Calculated properties

r2SCAN run on tetragonal In3 Nb1 Pd12 in P4/mmm finished: volume-normalized absorption cross section of a small nanosphere in water (400–700 nm) = 13 μm²/μm³, volume-normalized absorption cross section of a small nanosphere in water (700–1350 nm) = 3.0 μm²/μm³
r2SCAN+rVV10 run on Na2CaCdSb2 in Pmc21 finished: Cd 4d orbital occupancy per atom = 10, normalized first moment of the occupied Cd 4d projected density of states about the VBM = -9.02 eV, Sb 5s orbital occupancy per atom = 1.8, normalized first moment of the occupied Sb 5s projected density of states about the VBM = -8.89 eV, Sb 5p orbital occupancy per atom = 4.8, normalized first moment of the occupied Sb 5p projected density of states about the VBM = -1.82 eV
r2SCAN+rVV10 run on LaTeI in Pmmn finished: Vzz at the La nucleus = -2.40 ×10²¹ V/m², (Vxx − Vyy)/Vzz at the La site = 0.45, size of the La NMR quadrupolar coupling CQ = 12.0 MHz, highest ν_NQR(La) = 2.51 MHz, Vzz at the Te nucleus = 2.31 ×10²¹ V/m², (Vxx − Vyy)/Vzz at the Te site = 0.48
r2SCAN run on monoclinic Rh4 Sn3 Te1 in Pm finished: average imaginary part of the interband relative permittivity (800–2500 nm) = 24
r2SCAN run on tetragonal Mg3 Pd12 Ta1 in P4/mmm finished: Ta 5d partial density of states at the Fermi level per eV per Ta atom = 0.74, Pd 4d partial density of states at the Fermi level per eV per Pd atom = 0.77
r2SCAN+rVV10 run on monoclinic Cs1 Rb1 Sb2 Se4 in C2 finished: calculated smallest valence-to-conduction band separation at the same k-point = 1.72 eV, calculated band-gap energy (incl. SOC) = 1.62 eV
r2SCAN run on cubic Cu2 Zn1 Zr1 in F-43m finished: ε2^inter(3 eV) = 14, ε2^inter(5 eV) = 12
r2SCAN+U+rVV10 run on RbSrTiCl6 in Cc finished: hole effective mass along [010] = 9.2 m0, mh* at 9° from [101] = 13 m0, mh* at 19° from [10−1] = 21 m0